Calculated properties

elementary step Mo(NH)(PF$_3$)$_2$* → Mo(PF$_3$)$_2$* + NH* on the Mo/N termination of β-Mo$_2$N(001) by rev-vdW-DF2 -> Mo-N distance in the transition state (breaking bond) 3.04 Å, magnitude of the transition state's imaginary frequency (rigid slab) 176 cm-1, net Bader charge on the adsorbate in the transition state -1.61 e, zero-point correction to the forward barrier -0.08 eV